Computed values

SCAN predicts that GaB5N6 (space group P-62m) (-2.4% biaxial strain in the (11-20) plane, other dimensions held) has a hole mass (harmonic mean over directions) of 0.959 m_e.
DFT-PBEsol gives SnMg2SiN4 (space group I-4, No. 82) (-3% biaxial strain in the (001) plane, other dimensions held) a hole mass (harmonic mean over directions) of 1.121 m_e, an energy relative to the unstrained cell of 24.64 meV/atom and a mean in-plane stress, positive in tension of -11.30 GPa.
DFT-PBEsol gives AlGaIn2O6 (space group R3, No. 146) (at 6 GPa) a hole mass (harmonic mean over directions) of 1.918 m_e.
DFT-PBEsol predicts that SnGeSi4 (space group Imm2, No. 44) (remark: doubtful: the gap is so narrow that the bands may be inverted) has a hole mass (harmonic mean over directions) of 0.153 m_e.
DFT-PBEsol gives GeSiO4 (space group P21, No. 4) (-3% uniaxial strain along [100]) (remark: doubtful) a hole mass (harmonic mean over directions) of 2.748 m_e.
r2SCAN+D3(BJ) gives Al2PAs (space group R3m, No. 160) a hole mass (harmonic mean over directions) of 0.309 m_e.
DFT-r2SCAN gives TiHfSr2O6 (space group Pmm2, No. 25) (remark: doubtful) a hole mass (harmonic mean over directions) of 1.323 m_e.
DFT-PBEsol predicts that HfZrO4 (space group P21/c, No. 14) (on the lattice of ZrTiO4) (remark: doubtful) has a hole mass (harmonic mean over directions) of 3.237 m_e.
DFT-PBEsol predicts that Cd2MgSSe2 (space group P-3m1, No. 164) (remark: doubtful: the gap is so narrow that the bands may be inverted) has a hole mass (harmonic mean over directions) of 0.382 m_e.
r2SCAN+D3(BJ) gives I-AuBr (space group I41/amd, No. 141) a hole mass (harmonic mean over directions) of 0.476 m_e.
BLYP gives monoclinic ZrO2 (space group P21/c, No. 14) (+1.5% biaxial strain in the (001) plane) (remark: doubtful) a hole mass (harmonic mean over directions) of 2.529 m_e.
DFT-PBEsol predicts that KBr2Cl (space group P4/mmm) (remark: doubtful) has a hole mass (harmonic mean over directions) of 2.043 m_e.
DFT-PBE predicts that Zn2Mg3O5 (space group R-3m, No. 166) (at 4 GPa) has a hole mass (harmonic mean over directions) of 1.190 m_e.
GLLB-SC gives α-NaS a hole mass (harmonic mean over directions) of 1.219 m_e.
PBE+D3 predicts that GeSi4C5 (space group P3m1, No. 156) (-0.5% biaxial strain in the (0001) plane) has a hole mass (harmonic mean over directions) of 0.571 m_e.
DFT-r2SCAN predicts that Pb2OF2 (space group C2/m, No. 12) has a hole mass (harmonic mean over directions) of 0.777 m_e.